[r2SCAN+rVV10] polar orthorhombic HfO2 (space group 29) with cation-site Lu at 18.8% and compensating O vacancies on 4.69% of the O sublattice, stress-free, one quasi-random Hf26Lu6O61 cell (remark: the polar phase is strongly distorted; a more distorted form of the stress-free polar phase is lower): effective coordination number of Lu = 6.8, average length of bonds to Lu = 2.247 Å, effective coordination number of Hf = 6.5, average length of bonds to Hf = 2.126 Å, effective coordination number of O = 3.4, average length of bonds to O = 2.143 Å
[r2SCAN+rVV10] t-Hf0.5Zr0.5O2:Lu (P42/nmc) with 6.25% Lu on the cation sublattice and 1.56% charge-compensating V_O on the O sublattice, stress-free, one quasi-random Hf15Zr15Lu2O63 cell: effective coordination number of Lu = 7.6, average length of bonds to Lu = 2.280 Å, effective coordination number of Hf = 6.6, average length of bonds to Hf = 2.139 Å, effective coordination number of Zr = 6.9, average length of bonds to Zr = 2.161 Å
[r2SCAN+rVV10] lutetium and niobium co-doped tetragonal-phase HfO2 (P42/nmc), at 3.12% and 3.12% of cation sites, respectively, stress-free, one quasi-random Hf30LuNbO64 cell: effective coordination number of Lu = 7.5, average length of bonds to Lu = 2.263 Å, effective coordination number of Hf = 6.6, average length of bonds to Hf = 2.138 Å, effective coordination number of Nb = 4.3, average length of bonds to Nb = 1.919 Å
[r2SCAN+rVV10] lutetium and tantalum co-doped HfO2, monoclinic P21/c polymorph, 3.12% and 3.12% of cation sites respectively, stress-free, one quasi-random Hf30LuTaO64 cell: effective coordination number of Lu = 6.8, average length of bonds to Lu = 2.216 Å, effective coordination number of Hf = 6.7, average length of bonds to Hf = 2.126 Å, effective coordination number of Ta = 6.6, average length of bonds to Ta = 2.043 Å
[r2SCAN+rVV10] lutetium-doped Hf0.5Zr0.5O2, monoclinic P21/c polymorph, 6.25% cation-site substitution, 1.56% of O sites vacant as compensation, clamped to the polar phase's (001) plane at +2% biaxial strain, in its own lowest orientation, one quasi-random Hf15Zr15Lu2O63 cell: effective coordination number of Lu = 6.3, average length of bonds to Lu = 2.202 Å, effective coordination number of Hf = 6.6, average length of bonds to Hf = 2.124 Å, effective coordination number of Zr = 6.6, average length of bonds to Zr = 2.138 Å
[r2SCAN+rVV10] monoclinic (P21/c) ZrO2 with Lu on 6.25% of the cation sites and compensating vacancies on 1.56% of the O sites, clamped to the polar phase's (001) plane at -2% biaxial strain, in its own lowest orientation, one quasi-random Zr30Lu2O63 cell: effective coordination number of Lu = 6.2, average length of bonds to Lu = 2.186 Å, effective coordination number of Zr = 6.6, average length of bonds to Zr = 2.121 Å, effective coordination number of O = 3.4, average length of bonds to O = 2.124 Å
[r2SCAN+rVV10] lutetium and tantalum co-doped tetragonal-phase HfO2 (P42/nmc), at 6.25% and 6.25% of cation sites, respectively, stress-free, one quasi-random Hf28Lu2Ta2O64 cell (remark: the tetragonal cell is distorted, and is tetragonal only on average): effective coordination number of Lu = 7.5, average length of bonds to Lu = 2.274 Å, effective coordination number of Hf = 6.6, average length of bonds to Hf = 2.133 Å, effective coordination number of Ta = 5.1, average length of bonds to Ta = 1.966 Å
[r2SCAN+rVV10] lutetium-doped Hf0.5Zr0.5O2, monoclinic P21/c polymorph, 12.5% cation-site substitution, 3.12% of O sites vacant as compensation, stress-free, one quasi-random Hf14Zr14Lu4O62 cell: effective coordination number of Lu = 6.5, average length of bonds to Lu = 2.221 Å, effective coordination number of Hf = 6.5, average length of bonds to Hf = 2.117 Å, effective coordination number of Zr = 6.6, average length of bonds to Zr = 2.136 Å